DFT results

r2SCAN run on SrSn2 [P-3m1], (10-11) surface finished: WF = 3.7 eV